First-principles data

According to HSE06, a C dopant on an O site in beta-Ga₂O₃ (charge +1, spin 1/2, on the O site with 3 Ga at a mean 1.87 Å, about Cs symmetry, nucleus: Ga with 5 O at 1.91 to 2.10 Å and 1 C at 2.27 Å, 2.27 Å from the atom with the most spin) (remark: this charge is never the stable one; the isotropic part lacks core polarization) has a ⁶⁹Ga A-tensor eigenvalue of least magnitude of 188 MHz, a ⁶⁹Ga principal hyperfine coupling constant (second largest in magnitude) of 192 MHz and a largest-magnitude principal value of the ⁶⁹Ga hyperfine tensor of 279 MHz. At the HSE06 level, Sn on In's site next to a vacancy of Zn in InGaZnO4 (P2/m) (Ga and Zn ordered in rows, charge 0, spin 1/2, on the In site with 6 O at a mean 2.19 Å, about C1 symmetry, nucleus: Ga with 5 O at 1.86 to 2.17 Å, 1.89 Å from the atom with the most spin) (remark: this charge is never the stable one; the isotropic part lacks core polarization) shows a ⁶⁹Ga A-tensor eigenvalue of least magnitude of -97.2 MHz, a ⁶⁹Ga principal hyperfine coupling constant (second largest in magnitude) of -99.1 MHz and a largest-magnitude principal value of the ⁶⁹Ga hyperfine tensor of -101 MHz. According to HSE06, a F dopant on a N site adjacent to a Ga vacancy in GaN (charge +2, spin 3/2, about Cs symmetry, nucleus: Ga with 4 N at 1.93 to 1.94 Å, 1.94 Å from the atom with the most spin, mean of 2 alike) (remark: a state with opposed spins is lower; the ground state is unsure; the isotropic part lacks core polarization) has a ⁶⁹Ga A-tensor eigenvalue of least magnitude of -30.6 MHz, a ⁶⁹Ga principal hyperfine coupling constant (second largest in magnitude) of -33.6 MHz and a largest-magnitude principal value of the ⁶⁹Ga hyperfine tensor of -34.6 MHz.